Simulation summary

Within r2SCAN meta-GGA, MgBe2P2 in P-3m1 is found to have an E_form of -0.58 eV/atom.
Within r2SCAN meta-GGA, the (1 1 1) Ga2MgN4Sn surface in I-42m, #121 (remark: may be polar) is found to have a specific surface energy of 2.25 J/m^2.
defect chalcopyrite HgGa2Te4 in I-4 was studied in the RPA on formation and cohesion (on r²SCAN's orbitals), where its RPA atomization energy per atom equals 2.48 eV/atom and its compound formation energy from RPA total energies equals -0.37 eV/atom.
Within r2SCAN meta-GGA, FeNPd5 in Cmmm, #65 is found to have an atomic volume of 13.6 Å³ per atom.
Within r2SCAN meta-GGA, AlFeGe in Fddd, #70 is found to have a density ρ of 6.04 g/cc, a signed distance to the hull of all other phases (positive above) of 136 meV/atom, an energy of cohesion of 4.07 eV/atom and a Fermi-level density of states of 0.42 per eV per atom.
Within HSE06 hybrid DFT, beta-potassium ditelluride is found to have a theoretical energy band gap of 1.45 eV.
Within AFQMC on cohesion (against r²SCAN), Si2BP in I-42d is found to have an auxiliary-field quantum Monte Carlo correction to the cohesive energy of 0.03 eV/atom.
YNiSi in Pnma (compare: structure) was studied in LDA against the same structure relaxed again, where its LDA energy relative to the lower-energy structure reported for its trial equals -22 meV/atom.
Within diffusion Monte Carlo on cohesion (with LDA's fixed nodes), Ba4OP2 in Cmce, #64 is found to have an E_coh (DMC) of 4.04 eV/atom.
The (20-21) surface of ErCo3Ga2 in P6/mmm was studied in r2SCAN meta-GGA, where its specific surface energy equals 1.72 J/m^2.
Within r2SCAN meta-GGA, the (001) surface of CaSc4O6 in Cmcm is found to have an E_vac − E_F of 2.88 eV.
Heusler Co2MnSi was studied in r²SCAN+DMFT at 600 K with a fixed double counting, paramagnetic, where its gap in the paramagnetic DMFT spectral function equals 0.0 eV, its maximum DMFT instantaneous local moment √⟨m_z²⟩ equals 3.45 μB and its long-lived local magnetic moment (DMFT) equals 3.23 μB. Measurements on it find a band gap of 0 eV (full-Heusler, metallic, no gap).